Simulation summary

r²SCAN+rVV10 run on rock-salt MgO with 8 Be for Mg in 16 formula units, one quasi-random cell, stress-free, space group P1, pseudocubic axes a ≤ b ≤ c (remark: this method missed its lab check; the rock-salt cell is probably only metastable; the rock-salt cell is far from its ideal form) finished: soft-mode wavenumber along a = 164 1/cm, frequency of the b-polarised soft phonon = 509 1/cm, soft-mode wavenumber along c = 188 1/cm, soft-mode share of the a-axis lattice permittivity = 0.08, soft-mode dielectric strength normalised to the sum over all polar phonons (E ∥ b) = 0.06, soft-mode dielectric strength normalised to the sum over all polar phonons (E ∥ c) = 0.14
r²SCAN+rVV10 run on 8-formula-unit SrHfO3 perovskite supercell with 1 Cd substituted for Sr, SG P-4m2, σij = 0, pseudocubic a ≤ b ≤ c (remark: this method missed its lab check) finished: soft-mode wavenumber along a = 55 1/cm, frequency of the b-polarised soft phonon = 55 1/cm, soft-mode wavenumber along c = 55 1/cm, soft-mode share of the a-axis lattice permittivity = 0.10, soft-mode dielectric strength normalised to the sum over all polar phonons (E ∥ b) = 0.10, soft-mode dielectric strength normalised to the sum over all polar phonons (E ∥ c) = 0.41
LDA run on Ruddlesden-Popper Sr5Ti4O13 supercell (2 f.u.) containing 1 La on the Sr sublattice and 1 Al on the Ti sublattice, lowest-energy arrangement among those sampled, no residual stress, space group C2, a ≤ b on the ideal Ruddlesden-Popper lattice (remark: the same calculation in r2SCAN+rVV10 missed its lab check; functionals disagree on whether it's polar; the cell is polar, so this may be a frozen ferroelectric's response; its symmetry isn't settled) finished: soft-mode wavenumber along a = 61 1/cm, frequency of the b-polarised soft phonon = 138 1/cm, soft-mode wavenumber along c = 186 1/cm, soft-mode share of the a-axis lattice permittivity = 0.15, soft-mode dielectric strength normalised to the sum over all polar phonons (E ∥ b) = 0.22, soft-mode dielectric strength normalised to the sum over all polar phonons (E ∥ c) = 0.15